DFT results

| compound | space group | system | functional | remark | result |
|---|---|---|---|---|---|
| trigonal Ni2AgIn2 | P-3m1, trigonal | (11-20) face, 8.6 Å film | HISS | doubtful: it includes the strain energy of another functional's geometry | surface formation energy 1.12 J m-2 |
| tetragonal La2Au2Al | P4/mbm, tetragonal | - | GGA-PBEsol | - | formation energy from the elements -0.69 eV atom⁻¹ |
| monoclinic RbGeBr2I | P21/m, monoclinic | tellurium incorporated on the iodine sublattice (Te_I), 1 in 6 | HSE | - | calculated E_LUMO − E_HOMO 0.000 eV |
| FrCuO | Cmcm | (100) surface, 9.1 Å film | HISS+SOC | - | calculated direct gap Eg,dir 1.909 eV |
| TaRhCoZn | I-4m2 | (100) surface, 6.0 Å film | GGA-PBEsol | - | density of states within about 0.2 eV of the Fermi energy 0.979 states/eV per atom |
| trigonal Ga2Al6N7P | P3m1, trigonal | - | SevenNet-l3i5 (machine-learned potential) | - | bulk elastic modulus 158 GPa |
| trigonal Cd5ZnS4Te2 | P3m1, trigonal | selenium incorporated on the tellurium sublattice (Se_Te) (site 2 of 2), 1 in 8 | HSE | doubtful: it includes the strain energy of another functional's geometry | ΔE_sub -0.58 eV |
| BaFeNiP2O8 | R3 | - | r²SCAN | - | net spin moment 0.46 μB per atom |